Relaxed structures from a DFT study of acetic acid adsorbed on diamond(111), with one H on each top C atom

They can include metastable forms and reference structures, such as a clean host or a free molecule. Learned potentials proposed many of the starting structures, and made any amorphous part.

A slab (C98H36O2), relaxed in r2SCAN+rVV10 with the first 48 atoms held:
136
Lattice="10.0616 0 0 -5.0308 8.7136 0 0 0 28" pbc="T T F"
H 1.258 0.726 5
H 3.773 0.726 5
H 6.288 0.726 5
H 8.804 0.726 5
H 0 2.905 5
H 2.515 2.905 5
H 5.031 2.905 5
H 7.546 2.905 5
H -1.258 5.083 5
H 1.258 5.083 5
H 3.773 5.083 5
H 6.288 5.083 5
H -2.515 7.261 5
H 0 7.261 5
H 2.515 7.261 5
H 5.031 7.261 5
C 1.258 0.726 6.101
C 3.773 0.726 6.101
C 6.288 0.726 6.101
C 8.804 0.726 6.101
C 0 2.905 6.101
C 2.515 2.905 6.101
C 5.031 2.905 6.101
C 7.546 2.905 6.101
C -1.258 5.083 6.101
C 1.258 5.083 6.101
C 3.773 5.083 6.101
C 6.288 5.083 6.101
C -2.515 7.261 6.101
C 0 7.261 6.101
C 2.515 7.261 6.101
C 5.031 7.261 6.101
C 0 0 6.615
C 2.515 0 6.615
C 5.031 0 6.615
C 7.546 0 6.615
C -1.258 2.178 6.615
C 1.258 2.178 6.615
C 3.773 2.178 6.615
C 6.288 2.178 6.615
C -2.515 4.357 6.615
C 0 4.357 6.615
C 2.515 4.357 6.615
C 5.031 4.357 6.615
C -3.773 6.535 6.615
C -1.258 6.535 6.615
C 1.258 6.535 6.615
C 3.773 6.535 6.615
C 0 0 8.155
C 2.515 0 8.155
C 5.031 0 8.155
C 7.546 0 8.155
C -1.258 2.178 8.155
C 1.258 2.178 8.155
C 3.773 2.178 8.155
C 6.288 2.178 8.155
C -2.516 4.357 8.155
C 0 4.357 8.155
C 2.515 4.357 8.155
C 5.031 4.357 8.155
C -3.773 6.535 8.156
C -1.258 6.535 8.155
C 1.258 6.535 8.155
C 3.773 6.535 8.156
C 0 1.452 8.667
C 2.515 1.452 8.668
C 5.031 1.452 8.668
C 7.546 1.452 8.668
C -1.258 3.631 8.668
C 1.258 3.631 8.667
C 3.773 3.631 8.668
C 6.288 3.631 8.668
C -2.516 5.809 8.668
C 0 5.809 8.668
C 2.515 5.809 8.668
C 5.031 5.809 8.668
C -3.773 7.987 8.668
C -1.258 7.987 8.667
C 1.258 7.987 8.668
C 3.773 7.987 8.668
C -0.001 1.452 10.214
C 2.515 1.452 10.216
C 5.031 1.452 10.216
C 7.546 1.453 10.215
C -1.259 3.63 10.214
C 1.257 3.631 10.215
C 3.773 3.631 10.215
C 6.289 3.63 10.215
C -2.516 5.809 10.215
C 0 5.809 10.215
C 2.515 5.809 10.215
C 5.031 5.809 10.216
C -3.773 7.987 10.216
C -1.258 7.988 10.215
C 1.258 7.988 10.215
C 3.773 7.988 10.216
C 1.257 0.727 10.701
C 3.773 0.726 10.702
C 6.289 0.726 10.703
C 8.804 0.727 10.704
C 0 2.904 10.7
C 2.515 2.905 10.701
C 5.031 2.905 10.703
C 7.546 2.904 10.705
C -1.258 5.082 10.701
C 1.258 5.083 10.702
C 3.773 5.083 10.703
C 6.289 5.082 10.703
C -2.515 7.261 10.702
C 0 7.262 10.7
C 2.515 7.261 10.702
C 5.03 7.261 10.703
H 1.255 0.726 11.807
H 3.774 0.726 11.807
H 6.29 0.728 11.807
H 8.803 0.731 11.807
H -0.008 2.9 11.802
H 2.517 2.908 11.806
H 5.032 2.905 11.807
H 7.55 2.905 11.807
H -1.264 5.079 11.805
H 1.261 5.081 11.806
H 3.772 5.082 11.807
H 6.29 5.081 11.807
H -2.515 7.26 11.807
H 0 7.265 11.805
H 2.515 7.261 11.807
H 5.03 7.261 11.807
H -0.038 6.093 13.916
H 1.039 2.788 14.065
O -1.197 3.211 14.149
O 0.982 3.727 14.297
C -0.336 4.032 14.346
C -0.55 5.479 14.659
H -1.613 5.7 14.662
H -0.111 5.716 15.629

A slab (C98H36O2), relaxed in r2SCAN+rVV10 with the first 48 atoms held:
136
Lattice="10.0616 0 0 -5.0308 8.7136 0 0 0 28" pbc="T T F"
H 1.258 0.726 5
H 3.773 0.726 5
H 6.288 0.726 5
H 8.804 0.726 5
H 0 2.905 5
H 2.515 2.905 5
H 5.031 2.905 5
H 7.546 2.905 5
H -1.258 5.083 5
H 1.258 5.083 5
H 3.773 5.083 5
H 6.288 5.083 5
H -2.515 7.261 5
H 0 7.261 5
H 2.515 7.261 5
H 5.031 7.261 5
C 1.258 0.726 6.101
C 3.773 0.726 6.101
C 6.288 0.726 6.101
C 8.804 0.726 6.101
C 0 2.905 6.101
C 2.515 2.905 6.101
C 5.031 2.905 6.101
C 7.546 2.905 6.101
C -1.258 5.083 6.101
C 1.258 5.083 6.101
C 3.773 5.083 6.101
C 6.288 5.083 6.101
C -2.515 7.261 6.101
C 0 7.261 6.101
C 2.515 7.261 6.101
C 5.031 7.261 6.101
C 0 0 6.615
C 2.515 0 6.615
C 5.031 0 6.615
C 7.546 0 6.615
C -1.258 2.178 6.615
C 1.258 2.178 6.615
C 3.773 2.178 6.615
C 6.288 2.178 6.615
C -2.515 4.357 6.615
C 0 4.357 6.615
C 2.515 4.357 6.615
C 5.031 4.357 6.615
C -3.773 6.535 6.615
C -1.258 6.535 6.615
C 1.258 6.535 6.615
C 3.773 6.535 6.615
C 0 0 8.155
C 2.515 0 8.155
C 5.031 0 8.156
C 7.546 0 8.155
C -1.258 2.178 8.155
C 1.258 2.178 8.155
C 3.773 2.178 8.155
C 6.288 2.178 8.155
C -2.515 4.357 8.155
C 0 4.357 8.155
C 2.515 4.357 8.155
C 5.031 4.357 8.155
C -3.773 6.535 8.155
C -1.258 6.535 8.155
C 1.258 6.535 8.155
C 3.773 6.535 8.155
C 0 1.452 8.667
C 2.516 1.452 8.668
C 5.031 1.452 8.668
C 7.546 1.452 8.668
C -1.258 3.631 8.667
C 1.258 3.631 8.668
C 3.773 3.631 8.668
C 6.288 3.631 8.668
C -2.515 5.809 8.668
C 0 5.809 8.668
C 2.515 5.809 8.668
C 5.031 5.809 8.668
C -3.773 7.987 8.667
C -1.258 7.987 8.668
C 1.257 7.987 8.668
C 3.773 7.987 8.667
C 0 1.452 10.214
C 2.516 1.452 10.214
C 5.03 1.452 10.216
C 7.546 1.452 10.215
C -1.258 3.63 10.215
C 1.258 3.63 10.215
C 3.773 3.63 10.215
C 6.288 3.63 10.216
C -2.516 5.809 10.216
C 0 5.809 10.215
C 2.515 5.809 10.215
C 5.031 5.809 10.216
C -3.773 7.987 10.214
C -1.258 7.988 10.216
C 1.257 7.988 10.216
C 3.773 7.988 10.215
C 1.258 0.726 10.7
C 3.773 0.726 10.706
C 6.288 0.726 10.703
C 8.804 0.726 10.701
C 0 2.904 10.701
C 2.516 2.904 10.703
C 5.03 2.904 10.703
C 7.546 2.904 10.703
C -1.258 5.083 10.702
C 1.258 5.083 10.701
C 3.773 5.082 10.702
C 6.289 5.083 10.703
C -2.515 7.262 10.703
C 0 7.261 10.703
C 2.515 7.261 10.702
C 5.031 7.262 10.7
H 1.266 0.723 11.802
H 3.768 0.728 11.808
H 6.287 0.727 11.807
H 8.802 0.73 11.806
H -0.006 2.901 11.805
H 2.521 2.901 11.806
H 5.028 2.903 11.807
H 7.547 2.903 11.807
H -1.258 5.082 11.807
H 1.259 5.085 11.806
H 3.773 5.081 11.807
H 6.289 5.082 11.807
H -2.515 7.266 11.807
H -0.001 7.263 11.807
H 2.515 7.261 11.807
H 5.032 7.261 11.807
H 0.564 3.91 13.955
H 0.247 0.453 14.059
O 2.341 1.344 14.129
O 0.103 1.381 14.297
C 1.327 1.96 14.339
H 2.216 3.866 14.633
C 1.229 3.416 14.666
H 0.79 3.541 15.657

A slab (C98H36O2), relaxed in r2SCAN+rVV10 with the first 48 atoms held:
136
Lattice="10.0616 0 0 -5.0308 8.7136 0 0 0 28" pbc="T T F"
H 1.258 0.726 5
H 3.773 0.726 5
H 6.288 0.726 5
H 8.804 0.726 5
H 0 2.905 5
H 2.515 2.905 5
H 5.031 2.905 5
H 7.546 2.905 5
H -1.258 5.083 5
H 1.258 5.083 5
H 3.773 5.083 5
H 6.288 5.083 5
H -2.515 7.261 5
H 0 7.261 5
H 2.515 7.261 5
H 5.031 7.261 5
C 1.258 0.726 6.101
C 3.773 0.726 6.101
C 6.288 0.726 6.101
C 8.804 0.726 6.101
C 0 2.905 6.101
C 2.515 2.905 6.101
C 5.031 2.905 6.101
C 7.546 2.905 6.101
C -1.258 5.083 6.101
C 1.258 5.083 6.101
C 3.773 5.083 6.101
C 6.288 5.083 6.101
C -2.515 7.261 6.101
C 0 7.261 6.101
C 2.515 7.261 6.101
C 5.031 7.261 6.101
C 0 0 6.615
C 2.515 0 6.615
C 5.031 0 6.615
C 7.546 0 6.615
C -1.258 2.178 6.615
C 1.258 2.178 6.615
C 3.773 2.178 6.615
C 6.288 2.178 6.615
C -2.515 4.357 6.615
C 0 4.357 6.615
C 2.515 4.357 6.615
C 5.031 4.357 6.615
C -3.773 6.535 6.615
C -1.258 6.535 6.615
C 1.258 6.535 6.615
C 3.773 6.535 6.615
C 0 0 8.156
C 2.515 0 8.155
C 5.031 0 8.155
C 7.546 0 8.155
C -1.258 2.178 8.156
C 1.258 2.178 8.156
C 3.773 2.178 8.155
C 6.288 2.178 8.155
C -2.515 4.357 8.155
C 0 4.357 8.155
C 2.515 4.357 8.156
C 5.031 4.357 8.155
C -3.773 6.535 8.156
C -1.258 6.535 8.155
C 1.258 6.535 8.155
C 3.773 6.535 8.156
C 0 1.452 8.668
C 2.515 1.452 8.668
C 5.031 1.452 8.668
C 7.546 1.452 8.668
C -1.258 3.631 8.668
C 1.258 3.631 8.668
C 3.773 3.631 8.667
C 6.289 3.631 8.668
C -2.516 5.809 8.668
C 0 5.809 8.667
C 2.515 5.809 8.668
C 5.031 5.809 8.668
C -3.773 7.987 8.668
C -1.258 7.987 8.668
C 1.258 7.987 8.668
C 3.773 7.987 8.668
C 0 1.452 10.216
C 2.515 1.452 10.215
C 5.031 1.452 10.216
C 7.546 1.452 10.215
C -1.258 3.631 10.216
C 1.257 3.63 10.216
C 3.773 3.631 10.215
C 6.289 3.631 10.215
C -2.515 5.81 10.215
C -0.001 5.809 10.214
C 2.515 5.809 10.216
C 5.031 5.809 10.216
C -3.773 7.987 10.216
C -1.259 7.987 10.214
C 1.257 7.987 10.215
C 3.773 7.987 10.216
C 1.258 0.726 10.703
C 3.773 0.725 10.701
C 6.288 0.726 10.702
C 8.804 0.726 10.703
C 0 2.904 10.703
C 2.515 2.904 10.702
C 5.031 2.905 10.701
C 7.546 2.904 10.703
C -1.258 5.083 10.704
C 1.257 5.083 10.701
C 3.773 5.083 10.702
C 6.289 5.083 10.703
C -2.516 7.261 10.706
C 0 7.261 10.7
C 2.515 7.261 10.702
C 5.031 7.261 10.703
H 1.26 0.724 11.807
H 3.767 0.722 11.805
H 6.293 0.723 11.807
H 8.803 0.725 11.807
H -0.001 2.904 11.807
H 2.516 2.903 11.807
H 5.031 2.908 11.805
H 7.546 2.904 11.807
H -1.258 5.088 11.807
H 1.255 5.083 11.807
H 3.774 5.083 11.807
H 6.29 5.085 11.807
H -2.511 7.262 11.807
H -0.008 7.257 11.801
H 2.517 7.265 11.807
H 5.032 7.262 11.807
H 5.065 1.663 13.915
H 0.991 7.04 14.074
O -1.23 7.532 14.139
O 0.962 7.982 14.3
C -0.346 8.327 14.338
C 4.513 1.067 14.645
H 3.459 1.325 14.621
H 4.935 1.288 15.626

A slab (C98H36O2), relaxed in r2SCAN+rVV10 with the first 48 atoms held:
136
Lattice="10.0616 0 0 -5.0308 8.7136 0 0 0 28" pbc="T T F"
H 1.258 0.726 5
H 3.773 0.726 5
H 6.288 0.726 5
H 8.804 0.726 5
H 0 2.905 5
H 2.515 2.905 5
H 5.031 2.905 5
H 7.546 2.905 5
H -1.258 5.083 5
H 1.258 5.083 5
H 3.773 5.083 5
H 6.288 5.083 5
H -2.515 7.261 5
H 0 7.261 5
H 2.515 7.261 5
H 5.031 7.261 5
C 1.258 0.726 6.101
C 3.773 0.726 6.101
C 6.288 0.726 6.101
C 8.804 0.726 6.101
C 0 2.905 6.101
C 2.515 2.905 6.101
C 5.031 2.905 6.101
C 7.546 2.905 6.101
C -1.258 5.083 6.101
C 1.258 5.083 6.101
C 3.773 5.083 6.101
C 6.288 5.083 6.101
C -2.515 7.261 6.101
C 0 7.261 6.101
C 2.515 7.261 6.101
C 5.031 7.261 6.101
C 0 0 6.615
C 2.515 0 6.615
C 5.031 0 6.615
C 7.546 0 6.615
C -1.258 2.178 6.615
C 1.258 2.178 6.615
C 3.773 2.178 6.615
C 6.288 2.178 6.615
C -2.515 4.357 6.615
C 0 4.357 6.615
C 2.515 4.357 6.615
C 5.031 4.357 6.615
C -3.773 6.535 6.615
C -1.258 6.535 6.615
C 1.258 6.535 6.615
C 3.773 6.535 6.615
C 0 0 8.155
C 2.515 0 8.156
C 5.031 0 8.155
C 7.546 0 8.155
C -1.258 2.178 8.155
C 1.258 2.178 8.155
C 3.773 2.178 8.156
C 6.288 2.178 8.155
C -2.516 4.357 8.155
C 0 4.357 8.155
C 2.515 4.357 8.155
C 5.031 4.357 8.155
C -3.773 6.535 8.155
C -1.258 6.535 8.155
C 1.258 6.535 8.155
C 3.773 6.535 8.155
C 0 1.452 8.667
C 2.515 1.452 8.668
C 5.031 1.452 8.668
C 7.546 1.452 8.667
C -1.258 3.631 8.668
C 1.258 3.631 8.667
C 3.773 3.631 8.668
C 6.288 3.631 8.668
C -2.516 5.809 8.668
C 0 5.809 8.668
C 2.515 5.809 8.668
C 5.031 5.809 8.668
C -3.773 7.987 8.668
C -1.258 7.987 8.668
C 1.258 7.987 8.668
C 3.773 7.987 8.668
C 0 1.452 10.214
C 2.515 1.452 10.216
C 5.03 1.453 10.216
C 7.546 1.453 10.215
C -1.258 3.631 10.214
C 1.258 3.631 10.215
C 3.773 3.631 10.216
C 6.288 3.631 10.214
C -2.516 5.809 10.215
C -0.001 5.809 10.214
C 2.516 5.809 10.215
C 5.032 5.809 10.216
C -3.773 7.987 10.216
C -1.258 7.987 10.216
C 1.258 7.987 10.216
C 3.773 7.987 10.215
C 1.257 0.726 10.703
C 3.773 0.726 10.703
C 6.289 0.726 10.701
C 8.804 0.726 10.701
C -0.001 2.904 10.7
C 2.515 2.905 10.702
C 5.031 2.905 10.703
C 7.545 2.905 10.701
C -1.258 5.083 10.703
C 1.257 5.083 10.701
C 3.773 5.083 10.703
C 6.289 5.083 10.705
C -2.515 7.261 10.703
C 0 7.261 10.702
C 2.516 7.261 10.702
C 5.031 7.261 10.703
H 1.255 0.727 11.807
H 3.772 0.726 11.807
H 6.288 0.726 11.807
H 8.808 0.726 11.806
H -0.001 2.899 11.804
H 2.516 2.904 11.807
H 5.034 2.907 11.807
H 7.541 2.912 11.804
H -1.264 5.086 11.805
H 1.258 5.085 11.805
H 3.774 5.083 11.807
H 6.294 5.08 11.808
H -2.516 7.258 11.807
H -0.001 7.26 11.807
H 2.516 7.261 11.807
H 5.032 7.261 11.807
H 0.91 3.624 13.996
H 7.983 1.889 14.124
O -2.201 4.16 14.138
O -1.175 2.174 14.33
C -1.195 3.528 14.34
H 0.147 5.168 14.48
C 0.159 4.093 14.633
H 0.426 3.87 15.667
